Computed values

We ran r2SCAN on a (01-12) slab of Au4Hf3O8 (space group R-3m) and found that its γ_surf is 0.87 J/m2.